Computed values

Crystal  Case  Functional  Remark  ΔM_spin of the FM slab upon adsorption [μB per molecule]
(0001) face of bare cobalt  ordered monolayer of the phosphonic acid C6H7O3P (R-PO(OH)2 → RPO3* + H2, R = phenyl), 3.81 molecules per nm², 2 per cell  BEEF-vdW on rev-vdW-DF2 geometries  not checked against measurements; uncertain by about 0.2 μB  0.3
(111) face of bare nickel  ordered monolayer of the thiol C4H10S (R-SH → RS* + ½ H2, R = butyl), 3.85 molecules per nm², 1 per cell  rev-vdW-DF2  not checked against measurements; uncertain by about 0.2 μB  -0.4